Computed values

Compound, System, Theory, Remark, Ionisation energy [eV]
MnClI, two-dimensional (2D) nanosheet, DFT-PBE, not the ground state; doubtful, 5.30
BiSbSe3, two-dimensional (2D) nanosheet, DFT-PBE, doubtful, 5.68